Calculated properties

Task: estimate the RPBE on rescaled rev-vdW-DF2 geometries result for Ta(110) with one Ta atom 4.6 Å below the surface replaced by I (remark: the same calculation in rev-vdW-DF2 missed its lab check on pure metals).
Answer: formation energy of substitutional I on the Ta site relative to HI(g) − 1/2 H₂(g) and Ta(s) 2.43 eV

Task: estimate the r2SCAN+rVV10 result for cubic rocksalt (B1) Al₀.₆₇Sc₀.₃₃N with 2.08% lutetium substitution on the cation sublattice (0 GPa, Al₃₁Sc₁₆LuN₄₈ quasirandom supercell, single configuration).
Answer: effective coordination number of aluminum 5.8, mean interatomic distance from Al to its bonded neighbors 2.072 angstrom, effective coordination number of scandium 5.9, mean interatomic distance from Sc to its bonded neighbors 2.166 angstrom, effective coordination number of lutetium 5.9 and mean interatomic distance from Lu to its bonded neighbors 2.202 angstrom

Q: What does r2SCAN+rVV10 give for AlMe2Cl on clean IrO₂(110) (adsorbed without dissociation, 0.83/nm²) (remark: this method missed its lab check; the thin slab distorts; at best metastable, as a reacted form is lower in r2SCAN+rVV10)?
A: The adsorption energy referenced to ½ [Me2AlCl]2 is -2.75 eV.

Q: What does binary-encounter-Bethe (BEB) theory on Hartree-Fock orbitals with an ωB97M-V threshold give for gaseous GeMe2(tBu) (name: (tert-butyl)dimethylgermanium) (remark: not checked against measurements)?
A: The total electron impact ionisation cross-section at 8 eV is 0.210 Å², the total electron impact ionisation cross-section at 10 eV is 0.639 Å², the total electron impact ionisation cross-section at 12 eV is 1.34 Å², the total electron impact ionisation cross-section at 15 eV is 2.97 Å², the total electron impact ionisation cross-section at 20 eV is 7.57 Å² and the total electron impact ionisation cross-section at 30 eV is 14.2 Å².

Q: What does ωB97M-V/SMD//B3LYP-D4 give for the aqueous cleavage of the Si-N bond of Si(OH)2-NH in the ring Si(OH)2NH(SiH2NH)3 (a cluster model of silicon nitride) by water (3 additional explicit water molecules, pure water, associative mechanism) (remark: this method missed its lab check; a lower path may exist; ωB97M-V's Si-N barriers are far below those from measured etch rates)?
A: The free energy of activation ΔG_act (25 °C, max. rise from reactants or any prior minimum) is 87.3 kJ/mol and the log10 of the Eyring rate constant per bond (s⁻¹) in pure water at 25 °C is -2.5.

Q: What does DD-r2SCAN give for H at an interstitial site (Hᵢ) in HfZrO₄ (Pc, no. 7) (total magnetization (μB): 1 for q = 0, 0 for q = -1) (remark: one charge is never the lowest (negative U); a lower electronic state was found; the host also self-traps holes; such barriers missed their lab check, and real ones can be far lower)?
A: The Marcus barrier for valence-band hole capture by the -1 charge state is 0.01 eV.

Q: What does HSE06-D3(BJ)//r2SCAN+rVV10 give for the etch step (*O)2Si(OH)2 + HF(g) + HF(g) → (*O)SiF(OH)2 + *OH + HF(g) (HF breaking the Si-O back bond, with a second HF as the proton's relay) on silanol-terminated alpha-quartz SiO₂ (0001) surface, 9.7 OH nm⁻², all geminal (lateral cell area of 1.44 nm²) (remark: r2SCAN+rVV10 missed its lab check on barriers; a higher saddle may lie on the way; a lower path may exist; the saddle covers only a later part of the step; the saddle covers only part of the step)?
A: The reverse activation energy from the adsorbed products is 0.59 eV.

Task: estimate the PBEsol ΔSCF on r2SCAN+rVV10 geometries result for a surface Ru atom (bonded to 9 Ru, and to 2 C of the adsorbate; level with the adsorbate-free surface's top heavy atom) beside intact adsorbed benzotriazole on adsorbate-free Ru(0001) (adsorbed at an areal density of 0.99/nm²) (remark: its lab check passed, but had no case like this).
Answer: Ru 3d5/2 core-level binding energy relative to E_F (calibrated against one experimental peak) 279.71 eV and XPS chemical shift of Ru 3d5/2 from the substrate component -0.28 eV

Task: estimate the harmonic transition-state theory on optB88-vdW//rev-vdW-DF2 result for the surface step Ti(NH₃)(ads) → Ti(ads) + NH₃(ads) on TiN(100) with mixed N/Ti termination (remark: the same calculation in rev-vdW-DF2 missed its lab check on barriers).
Answer: log10 k_fwd (s⁻¹) at 200 °C 6.6, log10 k_fwd (s⁻¹) at 300 °C 7.6, log10 k_fwd (s⁻¹) at 400 °C 8.3 and log10 k_b (s⁻¹ per site, unit coverages) at 300 °C 10.2

Task: estimate the binary-encounter-Bethe (BEB) theory on Hartree-Fock orbitals with an ωB97M-V threshold result for gaseous TMDSO (name: 1,1,3,3-tetramethyldisiloxane) (remark: not checked against measurements).
Answer: electron-impact ionisation rate coefficient for Maxwellian electrons at kT = 2 eV 2.7e-16 m³/s, electron-impact ionisation rate coefficient for Maxwellian electrons at kT = 3 eV 2.7e-15 m³/s, electron-impact ionisation rate coefficient for Maxwellian electrons at kT = 5 eV 2.1e-14 m³/s and electron-impact ionisation rate coefficient for Maxwellian electrons at kT = 10 eV 1.2e-13 m³/s

Task: estimate the r²SCAN result for Cl substituting for Mo at the coincidence interface of tetragonal MoSi2(110) with N-terminated TiN(111) (substituting on the most open Mo site, one solute atom per 0.71 nm², matched at 4:9 surface cells, rotated by 0.1°, TiN strained by 0.9% and 0.6%) (remark: not checked against measurements; an idealized interface, with no sites tried inside the TiN; the solute relaxes over 1 Å off that site).
Answer: segregation energy relative to a substitutional site in bulk MoSi₂ (negative = favorable segregation) -2.20 eV

Task: estimate the ωB97X-D3(BJ) result for the transition state of the gas-phase ligand exchange CrO2Cl2 + Si2H6 → CrH(O)2Cl + SiH3SiH2Cl (singlet path).
Answer: length of the forming Si–Cl bond 2.35 angstrom and Mayer bond order of the forming Si-Cl bond 0.60